Calculated properties

According to r2SCANh, BeZn<sub>3</sub>Hg<sub>4</sub>Mg<sub>8</sub>S<sub>16</sub> (I-4m2) has a formation energy from the elements of -1.2 eV atom⁻¹.
According to r2SCAN, against HSE06's band edges, the point defect v<sub>N</sub> in MoN<sub>2</sub> (P-6m2) has a donor transition level below the conduction band minimum of 1.18 eV, an acceptor ionisation energy (E<sub>A</sub> − E<sub>V</sub>) of 0.40 eV and a trap depth of the deepest defect level, relative to the nearest band edge of 0.40 eV.
At the r2SCAN, against HSE06's band edges level, the point defect Sb<sub>Ge</sub> in Ca<sub>2</sub>Ge<sub>7</sub>O<sub>16</sub> (P-4b2) shows a donor transition level below the conduction band minimum of 1.33 eV, an acceptor ionisation energy (E<sub>A</sub> − E<sub>V</sub>) of 3.73 eV and a trap depth of the deepest defect level, relative to the nearest band edge of 1.33 eV.
According to r2SCAN meta-GGA, Ba<sub>2</sub>H<sub>3</sub>I (P-3m1) has a G of 17 GPa and an elastic modulus (E) of 42 GPa.